Simulation summary

With r²SCAN, we obtain for cubic Bi2O7Ru2 (space group Fd-3m) an elongation of the equilibrium crystal habit of 1, an equilibrium morphology flatness of 1, an average surface energy γ_avg of the Wulff particle of 0.952 J/m^2, an energy of formation of a 5 nm nanocrystal of -1.133 eV per atom and a sphericity of the equilibrium crystal shape of 0.96.